DFT results

Crystal	System	Method	Remark	Result
amorphous InGaZnO$_4$	In atom (bonded to 5 O and 1 H; to 5 O without the defect; 1.79 Å from the defect) at interstitial H (charge -1; as H on metal; nearest metals Zn at 1.7 Å, In at 1.8 Å, Zn at 2.8 Å, In at 2.8 Å and Ga at 2.9 Å)	DFT-r2SCAN	such values missed their lab check, which had only other elements; a learned potential made the glass; usually not the lowest form at this charge; the sign means little, as η is near 1	indium-115 quadrupolar coupling C_Q -342 MHz; EFG asymmetry parameter η 0.95
amorphous mixed oxide of indium, gallium and zinc in the atomic proportions 2:1:1	In atom (bonded to 6 O at 2.08 to 2.47 Å), undefected host, quenched structure no. 3	HSE06 on r2SCAN geometries	such values missed their lab check, which had only other elements; a learned potential made the glass; the sign means little, as η is near 1	indium-115 quadrupolar coupling C_Q -236 MHz
amorphous In-Ga mixed oxide with a molar In-to-Ga ratio of 3:1	In atom (bonded to 6 O at 2.14 to 2.27 Å), undefected host, quenched structure no. 3	r2SCAN with semicore states	such values missed their lab check, which had only other elements; a learned potential made the glass	indium-115 quadrupolar coupling C_Q -155 MHz
amorphous In$_2$O$_3$	In atom (bonded to 6 O; 3.48 Å from the defect) at an O vacancy holding one H (charge +1; as H on metal; the missing O was bonded to 3 In; nearest metals In at 2.1 Å, In at 2.3 Å, In at 3.1 Å, In at 3.7 Å and In at 3.9 Å)	DFT-r2SCAN	such values missed their lab check, which had only other elements; a learned potential made the glass; includes a lasting rearrangement of the glass	indium-115 quadrupolar coupling C_Q -149 MHz; EFG asymmetry parameter η 0.77
amorphous mixed oxide of indium, gallium and zinc in the atomic proportions 5:1:3	In atom (bonded to 5 O and 1 H; to 6 O without the defect; 2.38 Å from the defect) at an O vacancy holding two H (charge 0; as two H on metals; the missing O was bonded to 3 In and 1 Zn; nearest metals In at 2.0 Å, In at 2.5 Å, Zn at 2.5 Å, In at 2.7 Å and In at 2.8 Å)	DFT-r2SCAN	such values missed their lab check, which had only other elements; a learned potential made the glass; includes a lasting rearrangement of the glass	indium-115 quadrupolar coupling C_Q 260 MHz; EFG asymmetry parameter η 0.48
amorphous In-Ga-Zn oxide (In:Ga:Zn = 10:1:1)	In atom (bonded to 6 O; 2.57 Å from the defect) at interstitial H (charge -1; as a hydroxyl; nearest metals In at 2.6 Å, Ga at 2.7 Å, In at 2.7 Å, In at 3.1 Å and Zn at 3.2 Å)	HSE06 on r2SCAN geometries	such values missed their lab check, which had only other elements; a learned potential made the glass; metals trap two of the electrons, and in HSE06 such forms are almost never as stable as charge +1; includes a lasting rearrangement of the glass; the sign means little, as η is near 1	indium-115 quadrupolar coupling C_Q 156 MHz
amorphous In-Ga-Zn oxide (In:Ga:Zn = 4:1:1)	In atom (bonded to 5 O at 2.05 to 2.34 Å), defect-free, quenched sample 3	DFT-r2SCAN	such values missed their lab check, which had only other elements; a learned potential made the glass	indium-115 quadrupolar coupling C_Q 248 MHz; EFG asymmetry parameter η 0.84
amorphous mixed oxide of indium, gallium and zinc in the atomic proportions 3:1:2	In atom (bonded to 6 O at 2.17 to 2.28 Å), undefected host, quenched structure no. 7	DFT-r2SCAN	such values missed their lab check, which had only other elements; a learned potential made the glass	indium-115 quadrupolar coupling C_Q -69 MHz; EFG asymmetry parameter η 0.87
amorphous In-Zn mixed oxide with a molar In-to-Zn ratio of 1:3	In atom (with a share of the trapped electrons; neighbours O at 2.14, 2.17, 2.19 and 2.36 Å; nearest metal Zn at 2.94 Å; 1.86 Å from the defect) at an O vacancy (charge 0; the missing O was bonded to 1 In and 3 Zn; nearest metals Zn at 1.6 Å, Zn at 1.8 Å, In at 1.9 Å, Zn at 3.1 Å and Zn at 3.2 Å)	HSE06 on r2SCAN geometries	such values missed their lab check, which had only other elements; a learned potential made the glass; it may ionize in a larger cell	indium-115 quadrupolar coupling C_Q -222 MHz; EFG asymmetry parameter η 0.20
amorphous In-Zn mixed oxide with a molar In-to-Zn ratio of 5:1	In atom (bonded to 6 O; 3.04 Å from the defect) at interstitial H (charge -1; as H on metal; nearest metals In at 1.8 Å, In at 2.6 Å, In at 2.7 Å, In at 3.0 Å and In at 3.1 Å)	HSE06 on r2SCAN geometries	such values missed their lab check, which had only other elements; a learned potential made the glass; usually not the lowest form at this charge	indium-115 quadrupolar coupling C_Q -194 MHz
amorphous mixed oxide of indium, gallium and zinc in the atomic proportions 2:2:1	In atom (bonded to 5 O and 1 H; to 5 O without the defect; 2.30 Å from the defect) at interstitial H (charge -1; as H on metal; nearest metals Zn at 1.6 Å, In at 2.3 Å, In at 2.6 Å, Ga at 3.4 Å and In at 3.6 Å)	LAK on r2SCAN geometries	such values missed their lab check, which had only other elements; a learned potential made the glass; usually not the lowest form at this charge	indium-115 quadrupolar coupling C_Q -202 MHz
amorphous In-Ga oxide (In:Ga = 1:1)	In atom (bonded to 6 O at 2.12 to 2.37 Å), defect-free, quenched sample 4	LAK on r2SCAN geometries	such values missed their lab check, which had only other elements; a learned potential made the glass	indium-115 quadrupolar coupling C_Q -173 MHz
amorphous mixed oxide of indium, gallium and zinc in the atomic proportions 3:1:1	In atom (with a share of the trapped electrons; neighbours O at 2.19, 2.19, 2.20 and 2.37 Å; nearest metal In at 2.85 Å; 2.05 Å from the defect) at an O vacancy (charge 0; the missing O was bonded to 4 In; nearest metals In at 1.9 Å, In at 2.0 Å, In at 2.6 Å, In at 2.6 Å and In at 3.6 Å)	LAK on r2SCAN geometries	such values missed their lab check, which had only other elements; a learned potential made the glass	indium-115 quadrupolar coupling C_Q -276 MHz; EFG asymmetry parameter η 0.55
amorphous In-Ga-Zn oxide (In:Ga:Zn = 4:2:3)	In atom (bonded to 6 O at 2.09 to 2.28 Å), defect-free, quenched sample 5	HSE06 on r2SCAN geometries	such values missed their lab check, which had only other elements; a learned potential made the glass	indium-115 quadrupolar coupling C_Q 181 MHz
amorphous In-Zn mixed oxide with a molar In-to-Zn ratio of 1:1	In atom (with a share of the trapped electrons; neighbours O at 2.18, 2.23, 2.25 and 2.60 Å; nearest metal In at 3.07 Å; 1.58 Å from the defect) at an O vacancy holding one H (charge -1; as H on metal; the missing O was bonded to 2 In and 1 Zn; nearest metals In at 1.6 Å, In at 1.8 Å, Zn at 2.3 Å, In at 3.2 Å and In at 3.3 Å)	HSE06 on r2SCAN geometries	such values missed their lab check, which had only other elements; a learned potential made the glass; the structure isn't a minimum in HSE06; it may ionize in a larger cell; metals trap two of the electrons, and in HSE06 such forms are almost never as stable as charge +1	indium-115 quadrupolar coupling C_Q -270 MHz; EFG asymmetry parameter η 0.57
amorphous mixed oxide of indium, gallium and zinc in the atomic proportions 2:1:2	In atom (bonded to 5 O and 1 H; to 6 O without the defect; 2.15 Å from the defect) at an O vacancy holding two H (charge +2; as one H on metal and a hydroxyl; the missing O was bonded to 2 In, 1 Ga and 1 Zn; nearest metals Zn at 1.9 Å, In at 2.2 Å, Ga at 2.4 Å, In at 2.6 Å and Zn at 3.2 Å)	LAK on r2SCAN geometries	such values missed their lab check, which had only other elements; a learned potential made the glass	indium-115 quadrupolar coupling C_Q 215 MHz